First-principles data

Calculations on Ba4InO2 (Ima2) with r2SCAN+rVV10 yield a mean Bader atomic volume of barium of 30.1 Å^3, a mean Bader atomic volume of indium of 65.9 Å^3 and a mean Bader atomic volume of oxygen of 16.3 Å^3.
With r²SCAN, we obtain for CsCl-type VFe a mean Bader atomic volume of vanadium of 10.7 Å^3 and a mean Bader atomic volume of iron of 14.6 Å^3.
Calculations on HfNiGe2 (P4/nmm) with r²SCAN yield a mean Bader atomic volume of hafnium of 13.8 Å^3, a mean Bader atomic volume of nickel of 12.3 Å^3 and a mean Bader atomic volume of germanium of 18.5 Å^3.
With r²SCAN, we obtain for SrCuZn2Ga (Imm2) a mean Bader atomic volume of strontium of 18.8 Å^3, a mean Bader atomic volume of copper of 19.1 Å^3, a mean Bader atomic volume of zinc of 19.3 Å^3 and a mean Bader atomic volume of gallium of 20.5 Å^3.
With r²SCAN, we obtain for Zr12TaIn3 (P4/mmm) a mean Bader atomic volume of zirconium of 19.9 Å^3, a mean Bader atomic volume of tantalum of 31.0 Å^3 and a mean Bader atomic volume of indium of 28.9 Å^3.
Calculations on C7H7Ag2BrO8S (P-1) with r2SCAN+rVV10 yield a mean Bader atomic volume of silver of 21.3 Å^3, a mean Bader atomic volume of hydrogen of 2.9 Å^3, a mean Bader atomic volume of carbon of 9.0 Å^3, a mean Bader atomic volume of oxygen of 15.6 Å^3, a mean Bader atomic volume of sulfur of 5.0 Å^3 and a mean Bader atomic volume of bromine of 34.4 Å^3.
With r²SCAN, we obtain for gold(II) sulfate (AuSO4) (C2/c) a mean Bader atomic volume of gold of 21.4 Å^3, a mean Bader atomic volume of sulfur of 3.5 Å^3 and a mean Bader atomic volume of oxygen of 15.3 Å^3.
Calculations on Li2PaIrO6 (R-3) with r²SCAN yield a mean Bader atomic volume of lithium of 3.0 Å^3, a mean Bader atomic volume of protactinium of 16.0 Å^3, a mean Bader atomic volume of iridium of 11.2 Å^3 and a mean Bader atomic volume of oxygen of 13.7 Å^3.
Calculations on KVO2(IO3)2 (P21/c) with r²SCAN yield a mean Bader atomic volume of potassium of 20.8 Å^3, a mean Bader atomic volume of vanadium of 7.1 Å^3, a mean Bader atomic volume of iodine of 16.5 Å^3 and a mean Bader atomic volume of oxygen of 16.0 Å^3.
Calculations on Hg3ZrSe2Cl6 (P-3m1) with r2SCAN+rVV10 yield a mean Bader atomic volume of mercury of 24.0 Å^3, a mean Bader atomic volume of zirconium of 11.7 Å^3, a mean Bader atomic volume of selenium of 30.9 Å^3 and a mean Bader atomic volume of chlorine of 31.9 Å^3.
With r²SCAN, we obtain for Sc4Nb2Si3C3 (C2/c) a mean Bader atomic volume of scandium of 10.5 Å^3, a mean Bader atomic volume of niobium of 13.2 Å^3, a mean Bader atomic volume of silicon of 24.1 Å^3 and a mean Bader atomic volume of carbon of 14.7 Å^3.
With r2SCAN+rVV10, we obtain for NaCaBeCl5 (C2/c) a mean Bader atomic volume of sodium of 10.9 Å^3, a mean Bader atomic volume of calcium of 13.0 Å^3, a mean Bader atomic volume of beryllium of 1.8 Å^3 and a mean Bader atomic volume of chlorine of 34.2 Å^3.
With r2SCAN+rVV10, we obtain for RhBi2 (C2/m) a mean Bader atomic volume of rhodium of 18.7 Å^3 and a mean Bader atomic volume of bismuth of 28.1 Å^3.
With r²SCAN, we obtain for Y3CuSn3 (C2/m) a mean Bader atomic volume of yttrium of 17.8 Å^3, a mean Bader atomic volume of copper of 19.0 Å^3 and a mean Bader atomic volume of tin of 33.9 Å^3.
Calculations on Na4Pu3ZrS8 (R-3m) with r²SCAN yield a mean Bader atomic volume of sodium of 9.4 Å^3, a mean Bader atomic volume of plutonium of 20.6 Å^3, a mean Bader atomic volume of zirconium of 13.4 Å^3 and a mean Bader atomic volume of sulfur of 31.7 Å^3.
Calculations on Nb3C2 (R-3c) with r²SCAN yield a mean Bader atomic volume of niobium of 14.0 Å^3 and a mean Bader atomic volume of carbon of 11.5 Å^3.
Calculations on NpBe13 (Fm-3c) with r²SCAN yield a mean Bader atomic volume of neptunium of 20.4 Å^3 and a mean Bader atomic volume of beryllium of 8.8 Å^3.
Calculations on Sc2BiN (P4/nmm) with r²SCAN yield a mean Bader atomic volume of scandium of 11.0 Å^3, a mean Bader atomic volume of bismuth of 40.9 Å^3 and a mean Bader atomic volume of nitrogen of 14.8 Å^3.
Calculations on CaFe2Si2B (P4/mmm) with r²SCAN yield a mean Bader atomic volume of calcium of 12.3 Å^3, a mean Bader atomic volume of iron of 11.9 Å^3, a mean Bader atomic volume of silicon of 18.2 Å^3 and a mean Bader atomic volume of boron of 10.1 Å^3.
Calculations on Mo2Ru5GaB2 (P4/mbm) with r²SCAN yield a mean Bader atomic volume of molybdenum of 13.4 Å^3, a mean Bader atomic volume of ruthenium of 14.6 Å^3, a mean Bader atomic volume of gallium of 10.8 Å^3 and a mean Bader atomic volume of boron of 6.6 Å^3.
Calculations on V4Re (R-3m) with r²SCAN yield a mean Bader atomic volume of vanadium of 11.3 Å^3 and a mean Bader atomic volume of rhenium of 21.9 Å^3.
Calculations on Y3Ni4B4N3 (I4/mmm) with r²SCAN yield a mean Bader atomic volume of yttrium of 12.8 Å^3, a mean Bader atomic volume of nickel of 11.9 Å^3, a mean Bader atomic volume of boron of 6.7 Å^3 and a mean Bader atomic volume of nitrogen of 13.6 Å^3.
With r2SCAN+rVV10, we obtain for K2LiHgCl5 (Cmc2_1) a mean Bader atomic volume of potassium of 20.5 Å^3, a mean Bader atomic volume of lithium of 3.6 Å^3, a mean Bader atomic volume of mercury of 20.1 Å^3 and a mean Bader atomic volume of chlorine of 32.6 Å^3.
With r²SCAN, we obtain for Sc5Ir2Ga5 (Immm) a mean Bader atomic volume of scandium of 12.0 Å^3, a mean Bader atomic volume of iridium of 26.6 Å^3 and a mean Bader atomic volume of gallium of 20.6 Å^3.